First-principles data

When the reaction MoCl5 → MoCl4* + Cl* at a full inhibitor layer of acetylacetone (enol) (bound by Hacac + OH* → C5H7O2* + H2O; 3.3 per nm²), less one molecule per cell, on amorphous HfO2 with 6.7 OH per nm² (1.19 nm² cell, gas at 10 Pa) is calculated with transition-state theory on HSE06-D3(BJ)//r2SCAN+rVV10 (remark: not checked against measurements; from a constrained structure, not a true saddle; one patch of a glass that a learned potential made; other bonds change too; the inhibitors move aside, over an unknown barrier; the top may be a constrained point on the way into the layer; with estimated vibrations), the log10 of the backward rate constant (s⁻¹) at 400 °C is 1.6.